crystal, space group, system, method, remark, result
3C-SiC, F-43m, "Pt on Si's site, 3C polytype, charge -1, spin 3/2, about Td symmetry, nucleus: C with 4 Si at 1.89 Å, 5.66 Å from the atom with the most spin, mean of 12 alike", DD-PBE0 on HSE06 geometries, -, isotropic ¹³C hyperfine coupling constant 0.58 MHz; ¹³C anisotropic hyperfine parameter b (A∥ = a + 2b) 0.12 MHz; Voronoi spin population of the atom 0.001 electrons
m-ZrO₂, -, "C_O-C_O, charge +1, spin 1/2, on the O site with 3 Zr at a mean 2.09 Å and the O site with 3 Zr at a mean 2.09 Å, about C1 symmetry, nucleus: O with 4 Zr at 2.13 to 2.34 Å, 2.74 Å from the atom with the most spin", r2SCAN on HSE06 geometries, -, ¹⁷O quadrupolar coupling constant C_Q -0.88 MHz; Voronoi spin population of the atom 0.015 electrons
rhombohedral CaSi₂, "R3̄m, rhombohedral", "random distribution of Si on the Ca sublattice, 6.1 per 100 lattice sites, or 18% of the Ca sites, atoms at rest, averaged over directions", PBEsol + Kubo-Greenwood, "the true value may be far higher, owing to localization; many defects may have changed form on relaxing; not fully relaxed", residual electrical resistivity 240 μΩ cm; ratio of residual resistivity ρ_0 to defect content 40 μΩ cm per % of sites
aqueous reaction of HF with GeF₃-NH₂ (a model cluster for the oxidised surface of germanium nitride) that breaks the Ge–N bond, -, "3 further explicit waters, etchant at 1 mol/L, an alternative to the lowest path found, associative path", DLPNO-CCSD(T)/CBS//B3LYP-D4 plus ωB97M-V/SMD solvation, this method missed its lab check, Gibbs free energy barrier at 25 °C (largest rise from the reactants or any preceding minimum) 93.4 kJ mol⁻¹
H₂O₂-induced oxidation in water of the In–Sb linkage in an In(OH)₂(H₂O)–SbH₂ cluster representing InSb, -, "3 further explicit waters, etchant at 1 mol/L, multistep oxidation", r2SCAN-D4/SMD//B3LYP-D4, "this method missed its lab check; the metal has fewer neighbors than in many solids, so may react far more easily than its film; the metal may hold too few waters; ωB97M-V's barriers on metals are below measured ones", log10 of the Eyring rate constant per bond (s⁻¹) at 25 °C and 1 M etchant 2.4
orthorhombic HfO₂, "Pca2₁, orthorhombic", "Al_Hf-Ta_Hf, charge +1, spin 1/2, about C1 symmetry, nucleus: Hf with 7 O at 2.04 to 2.26 Å, 3.68 Å from the atom with the most spin", hybrid DFT (HSE06), the electron may be partly the host's own; the isotropic part lacks core polarization, isotropic hyperfine coupling constant of ¹⁷⁷Hf -5.41 MHz; ¹⁷⁷Hf anisotropic hyperfine parameter b (A∥ = a + 2b) 0.17 MHz
the aqueous equilibrium [Hg(C2H5NO2)(OH)(H2O)]⁺ ⇌ [Hg(C2H4NO2)(OH)] + H2O + H⁺, -, "ligand, in any protonation state: glycinate", r2SCAN-D4/SMD//B3LYP-D4 with 12 explicit outer waters, the same calculation in ωB97M-V/SMD missed its lab check; the method's mean absolute error on like measurements is 2.6 log units, pK_a at 25 °C 1.3
theta-Al2O3, C2/m, "Fe migration by the interstitial mechanism, path: the lowest for long-range travel along one line, charge +3", hybrid DFT (HSE06), a rival form or path lies close; the supercell may bias an open shell's anisotropy; not checked against measurements, "biaxial strain sensitivity of the activation energy for migration, (001) plane, tension positive -26 meV/%; strain sensitivity of the diffusion (migration) barrier, ∂E_m/∂ε, uniaxial stress along [100], tension positive 0 meV/%"
Si vacancy with extra H near the interface of a-SiO₂ deposited on a-InGaZnO₄, -, 1.8 Å into the amorphous SiO2 from interface 1, HISS, one site in one model; the passivant doesn't stay bonded at the defect; includes a wider rearrangement of the stack; its depth differs with its charge; the same calculation in HSE06 missed its lab check, thermodynamic transition level ε(+3/+1) relative to the valence band maximum of amorphous InGaZnO₄ 0.73 eV
"loss of one H atom from adsorbed CH₃OH to the Rh(111) surface, leaving CH₂OH* and H*, at a fluorine precoverage of 11.9 atoms per nm²", -, 1.01 nm² cell, harmonic transition-state theory on rev-vdW-DF2, "this method missed its lab check on clean surfaces' barriers; the barrier may be too high, as the path starts above the reactants' lowest state; any barrier to entering the layer is left out; only an estimate, as no saddle converged", "common logarithm of the reaction probability per surface collision from the gas phase at 300 °C, layer blocking not included -5.2"
"hydroxylated α-cristobalite SiO₂(101) (single silanols, 4.9 OH/nm²)", -, "band of the O-H stretch of OH bonded to Si (one mode per cell) at the reacting site after the step Mg-O-H* + HfCl4 → Mg-O-HfCl3* + HCl (earlier: MgCp2 binds at O-H and loses Cp as CpH, then H2O replaces the grafted group's Cp with OH, releasing CpH), 1.6 nm² cell", r2SCAN+rVV10, such values missed their lab check in r2SCAN+rVV10; the product may have lower forms, band position (harmonic approximation) 3835 1/cm; Morse-estimated fundamental ν_01 3650 1/cm; harmonic wavenumber after deuteration (H → D) 2793 1/cm
breakup of surface-bound Ir(CH₂CHCH₂)(CO)₃ into adsorbed Ir(CH₂CHCH₂)(CO)₂ and CO fragments on the (111) face of iridium already carrying 3.1 CH₂CHCH₂ per square nanometer, -, 1.61 nm² cell, optB88-vdW//rev-vdW-DF2, the same calculation in rev-vdW-DF2 missed its lab check on clean surfaces' barriers; a bond is so stretched that an adsorbate may be little more than its pieces; a ligand is bound by another atom than usual, "E_TS − E_IS, with the adsorbed reactant as initial state 0.15 eV"
GaAs, F-43m, "ordered alloy with N on 1 of 8 As sites, neutral Ga8As7N cell of symmetry F-43m, in tension along [111], other stresses relaxed", DFT (r2SCAN), -, transverse strain along [11̄0] at 1% tensile strain -0.2 %; transverse strain along [11̄0] at 2.5% tensile strain -0.5 %; transverse strain along [11̄0] at 3.8% tensile strain -0.6 %; transverse strain along [11̄0] at 4.4% tensile strain -0.7 %; transverse strain along [11̄0] at 5% tensile strain -0.8 %; transverse strain along [11̄0] at 6.2% tensile strain -1.0 %
bare Al(111) surface, -, "reaction WF6 → WF5* + F* (dissociative adsorption), 1.10 nm² cell", r2SCAN+rVV10, -, "change in the pre-reaction adsorption energy on including ZPE -0.05 eV; ΔE_ZPE of the product state, referenced to the separated reactants -0.02 eV"
gaseous Ir(CO)(PMe3), -, name: carbonyl(trimethylphosphine)iridium, ωB97M-V//ωB97X-D3(BJ), "not checked against measurements; unsure, as CCSD(T) disagrees; includes a large, rough spin-orbit shift", EA_vert 0.12 eV; adiabatic electron affinity 0.58 eV
gas-phase dissociative electron attachment e⁻ + NbPhF4 → NbPhF3 + F⁻, -, -, B2GP-PLYP-D3(BJ)//ωB97X-D3(BJ), not checked against measurements, thermodynamic threshold energy at 0 K 2.07 eV
HfZrO₄, "Pc, monoclinic", "Al_Zr-La_Hf, polar orthorhombic phase, Hf and Zr in alternate (001) planes, charge -2", DFT (r2SCAN), such values missed their lab check, "O 1s initial-state CLS (binding-energy scale, perfect-crystal reference) of one atom at a distance of 4.2 Å from the defect centre -0.55 eV"
porous OSG (SiCOH) network of composition Si₂₇C₁₈O₄₅H₅₄ with three Si atoms for every two methyl groups, -, "reaction Si-CH3 + HBr → Si-Br + CH4 of one molecule with one Si-CH3 bond, at one 1.84 Å bond picked for a low product, with the attacked Si bonded to 3 O and 1 C, and the leaving C to 3 H and 1 Si at angles of 110°, 111° and 111° to the bond", r2SCAN+rVV10, this method missed its lab check on reaction energies; the glass is a bond-switching model, "reaction free energy (25 °C, 1 bar of each gas, by-product in the gas phase) -0.94 eV; reaction free energy (400 °C, 1 bar of each gas, by-product in the gas phase) -0.90 eV; reaction free energy (900 °C, 1 bar of each gas, by-product in the gas phase) -0.81 eV"
amorphous InGaZnO₄ surface with 6.9 OH groups per nm², -, "band of the O-H stretch of hydrogen-bonded OH bonded to Al and In (one mode per cell) at the reacting site after the step O-AlCl2* + H2O → O-AlCl(OH)* + HCl (earlier: AlCl3 monomer binds at O-H and loses Cl as HCl), 1.2 nm² cell", DFT-PBEsol, "not checked against measurements; one small patch, and a learned potential made the glass; the product may have lower forms; rough, from few k-points", IR intensity per cell summed over both in-plane directions 950 km/mol
[TiCl₂(OH)₂(H₂O)₂]− in water, -, "distorted octahedral, doublet", ωB97M-V/SMD//B3LYP-D4 with no outer waters, -, WBI_min(Ti–Cl) 0.46; Ti–Cl Wiberg bond index (highest value) 0.47; lowest Ti–OH Wiberg bond index 0.73; maximum Ti–OH Wiberg bond index 0.87; Wiberg bond order between Ti and coordinated water 0.21
In monomer on Pt(111), -, -, r2SCAN+rVV10, this method missed its lab check on metal adatoms; the program warned about an electronic state, "E_ads (vs. isolated atom, negative = bound) -4.174 eV"
"aqueous Si(GeH₃)₃-OH + H₃PO₄ reaction (Si–O cleavage, SiGe cluster model)", -, "3 further explicit waters, etchant at 1 mol/L, direct path with no adduct", ωB97M-V/SMD//B3LYP-D4, this method missed its lab check; the change with temperature is unreliable, Gibbs free energy barrier at 80 °C (largest rise from the reactants or any preceding minimum) 79.6 kJ mol⁻¹; log10 of the Eyring rate constant per bond (s⁻¹) at 80 °C and 1 M etchant 1.1; Gibbs free energy barrier at 160 °C (largest rise from the reactants or any preceding minimum) 96.6 kJ mol⁻¹; log10 of the Eyring rate constant per bond (s⁻¹) at 160 °C and 1 M etchant 1.3
the reaction NiCp(NO)* → Ni(Cp)* + NO* on Ni-terminated δ-Ni2Si(100) (axes b < a < c) precovered with 2.9 N(CH3)2 per nm², -, 1.05 nm² cell, RPBE//rev-vdW-DF2, "the barrier may be too high, as the path starts above the reactants' lowest state; the layer rearranges into a higher form than its reference, and a lower one may exist", "transition-state energy relative to the gas-phase reactant 0.89 eV; transition-state destabilization relative to the clean surface, both energies referenced to the gas (positive = less stable) 1.78 eV"
amorphous In₂O₃ (a-In₂O₃), -, "O atom (bonded to 4 In; 3.61 Å from the defect) at interstitial H (charge -1; as H on metal; nearest metals In at 1.7 Å, In at 3.1 Å, In at 3.1 Å, In at 3.2 Å and In at 3.5 Å)", HSE06 on r2SCAN geometries, "such values missed their lab check; a learned potential made the glass; usually not the lowest form at this charge; includes a lasting rearrangement of the glass; the sign means little, as η is near 1", ¹⁷O quadrupolar coupling constant C_Q -2.19 MHz